Simulation summary

r2SCAN meta-GGA gives monoclinic Ag5InF8 (space group C2/m, #12) a nearest neighbours (In–F) of 2.09 Å and a nearest neighbours (Ag–F) of 2.32 Å. r2SCAN+rVV10 predicts that Sr3InO (space group Pm-3m) has a nearest neighbours (Sr–O) of 2.59 Å and a nearest neighbours (Sr–In) of 3.66 Å. r2SCAN meta-GGA predicts that tetragonal CaPt2GaAl (space group I-4m2, #119) has a nearest neighbours (Pt–Al) of 2.52 Å, a nearest neighbours (Pt–Ga) of 2.52 Å and a nearest neighbours (Ca–Pt) of 3.19 Å. r2SCAN meta-GGA predicts that tetragonal Li2CaSiSe4 (space group I-42m, #121) has a nearest neighbours (Si–Se) of 2.27 Å, a nearest neighbours (Li–Se) of 2.56 Å and a nearest neighbours (Ca–Se) of 3.19 Å.